SevenNet-l3i5 (machine-learned potential) gives L12 PtNi3 in Pm-3m an energy of formation of -0.1 eV/atom.